monoclinic NaCa3Gd4Ti3Ta4NbO28 in P2/m, no. 10 was studied in r²SCAN, where its maximum local moment m_max equals 6.81 μ_B, its μ_0M_s equals 0.00 T and its E(lowest non-FM order) − E(FM) equals -1.5 meV per magnetic atom.
tetragonal ScMnPd2Sb2 in P-4m2, no. 115 was studied in r²SCAN, where its maximum local moment m_max equals 4.27 μ_B, its μ_0M_s equals 0.40 T, its magnitude of the spin polarisation P at the Fermi energy equals 41 % and its E(lowest non-FM order) − E(FM) equals 46 meV per magnetic atom.
CoTi4I3 in Amm2 was studied in r²SCAN (remark: the magnetic order is undecided), where its maximum local moment m_max equals 1.63 μ_B, its μ_0M_s equals 0.16 T, its magnitude of the spin polarisation P at the Fermi energy equals 57 % and its E(lowest non-FM order) − E(FM) equals 0.0 meV per magnetic atom.
Within r²SCAN, monoclinic Li3NiIr5Zn in Cm, no. 8 (remark: the magnetic order is undecided) is found to have a maximum local moment m_max of 0.22 μ_B, a μ_0M_s of 0.00 T, a magnitude of the spin polarisation P at the Fermi energy of 0.00 % and an E(lowest non-FM order) − E(FM) of -0.2 meV per magnetic atom.